DFT results

- Ca3InO [P63/mmc]: r2SCAN real part ε_1 of the complex permittivity for 633 nm light 5.1, optical dielectric constant (imaginary part, 633 nm) 20
- CaSn₅Te₆ [C2/m, No. 12]: r²SCAN+rVV10 d_NN(Sn–Te) 3.16 Å, d_NN(Ca–Te) 3.17 Å
- La₂CoInBi [P4/mmm, No. 123]: r²SCAN+rVV10 d_NN(Co–In) 2.47 Å, d_NN(La–Co) 2.62 Å, d_NN(La–Bi) 3.60 Å
- Rb₂LiPuCl₆ [Fm3̄m, No. 225]: r²SCAN+U d_NN(Li–Cl) 2.55 Å, d_NN(Pu–Cl) 2.70 Å, d_NN(Rb–Cl) 3.71 Å
- La₆Ge₂PN [P2₁/c, No. 14]: r²SCAN+rVV10 density of states at the Fermi level 0.47 per eV per atom
- TaMn3Rh4 [P4/mmm]: r2SCAN L* 79, a* coordinate in CIELAB color space 2, CIELAB b* (+ yellow, − blue) 4, chroma in the CIE L*a*b* colour space 5
- Co₈Rh [I4/mmm, No. 139]: r2SCAN elastic tensor component C11 378 GPa, elastic tensor component C12 77.5 GPa, elastic tensor component C13 175 GPa, elastic tensor component C33 280 GPa, elastic tensor component C44 155 GPa, elastic tensor component C66 60.6 GPa
- CsAgMnTe₂ [Cmme, No. 67]: r²SCAN+rVV10 hole eff. mass (a direction) 0.82 m0, m*_h,∥c 2.6 m0, hole mass along the b-axis 3.7 m0
- Zn₂SbBr [I4̄2d, No. 122]: r²SCAN+rVV10 Bader partial charge averaged over Zn sites 0.53 e, Bader partial charge averaged over Sb sites -0.46 e, Bader partial charge averaged over Br sites -0.60 e
- Sc₆SiP₂S₃ [C2/m, No. 12]: r2SCAN ρλ along the worst axis 20.5 ×10⁻¹⁶ Ω m²
- CeSc₂I₆ [C2/m, No. 12]: r²SCAN+rVV10 calculated direct band gap 0.22 eV, calculated fundamental gap including spin–orbit effects 0.22 eV
- Er₂Mo₂C₃ [C2/m, No. 12]: r2SCAN reflection dip wavelength λ_dip 400 nm, reflectivity at the dip 34 %
- LaNi2AsP [P4/nmm]: r2SCAN optical absorption per unit volume of a small spherical particle in water between 400 and 700 nm 16 μm²/μm³, optical absorption per unit volume of a small spherical particle in water between 700 and 1350 nm 7.9 μm²/μm³
- K2InPuCl8 [P2/m]: r²SCAN+rVV10 magnetization M 0.42 Bohr magnetons per atom
- CaAgBiF6 [P42nm]: HSE06 calculated direct band gap 5.18 eV, calculated fundamental gap including spin–orbit effects 4.45 eV, calculated direct band gap with SOC 4.48 eV
- BaSrCa₄ [F4̄3m, No. 216]: r2SCAN reflectivity for light of wavelength 450 nm 68 %, reflectivity for light of wavelength 550 nm 73 %, reflectivity for light of wavelength 633 nm 71 %, reflectivity for light of wavelength 650 nm 70 %